Simulation summary

| compound | space group | theory | remark | formation energy [eV/atom] |
|---|---|---|---|---|
| intermetallic TiAu₂ | I4/mmm, No. 139 | SOGGA | doubtful: it includes the strain energy of another functional's geometry | -0.5 |
| Ag2 Ba1 Ge1 S1 Se3 | Cm, No. 8 | r²SCAN | - | -0.9 |
| lithium zinc gallium selenide LiZn₂GaSe₄ | I4̄2m, No. 121 | MACE-MPA-0 (machine-learned potential) | - | -0.8 |
| Fe3 Ga3 Hf1 Rh3 Ti2 | Imm2, No. 44 | GGA-PBEsol | - | -0.7 |
| Ti4CdAg | Pmmn | GGA-PBEsol | - | -0.1 |
| As2 S3 Sc6 Se1 | C2, No. 5 | r²SCAN | - | -1.9 |
| intermetallic FePt₄ | I4/m, No. 87 | PET-OMat-S (machine-learned potential) | - | -0.1 |
| HfW3Pd4Si4 | Pm | HSE | - | -0.5 |